First-principles data

crystal & case & functional & remark & common logarithm of the forward reaction rate coefficient (per second, from the adsorbed state) at 250 °C \\
\hline
(0001) surface of β-Si$_{3}$N$_{4}$ with 6.0 OH and 6.0 NH groups per square nanometre & reaction Ru(acac)2(CO)2 → Ru(acac)2(CO)* + CO (Ru(acac)2(CO)2 = bis(acetylacetonato)dicarbonylruthenium), 1.50 nm² supercell, gas pressure 10 Pa & transition-state theory on ωB97M-V//r²SCAN+rVV10 & r2SCAN+rVV10 missed its lab check on sticking probabilities; a lower path may exist; the saddle may be that of another motion; the slab has a lower form; with estimated vibrations & -3.9 \\
clean ruthenium (0001) surface & reaction [C4H9S]* + Hf(NEtMe)4 → NEtMe* + [C4H9S]Hf(NEtMe)3 (Hf(NEtMe)4 = tetrakis(ethylmethylamido)hafnium) at a full inhibitor layer of butanethiol (bound by BuSH → C4H9S* + ½ H2; 5.7 per nm²), less one molecule per cell,, 1.57 nm² supercell, gas pressure 10 Pa & transition-state theory on rev-vdW-DF2//r²SCAN+rVV10 & not checked against measurements; from a constrained structure, not a true saddle; with estimated vibrations & -48.7 \\
a-HfO$_{2}$ with a surface OH coverage of 6.7 per nm² & reaction O-H* + HfCp2Cl2 → O-Hf(C5H5)Cl2* + CpH (HfCp2Cl2 = dichlorobis(cyclopentadienyl)hafnium) at a full inhibitor layer of aniline (bound by aniline + OH* → C6H6N* + H2O; 4.2 per nm²), 1.19 nm² supercell, gas pressure 10 Pa & transition-state theory on optB88-vdW//r²SCAN+rVV10 & not checked against measurements; from a constrained structure, not a true saddle; one patch of a glass that a learned potential made; with estimated vibrations & -42.5 \\
H-terminated Si(100)-(2×1), one H per surface dimer atom & reaction Si-H* + PH2(tBu) → Si-PH(tBu)* + H2 (PH2(tBu) = (tert-butyl)phosphine), 1.18 nm² supercell, gas pressure 10 Pa & transition-state theory on rev-vdW-DF2//r²SCAN+rVV10 & this method missed its lab check on sticking probabilities; with estimated vibrations & -4.5 \\